Calculated properties

We ran DFT (r2SCAN) on HfTi₂SnC₄ (hafnium titanium tin carbide) (P3m1) and found that its E_form is -0.17 eV/atom.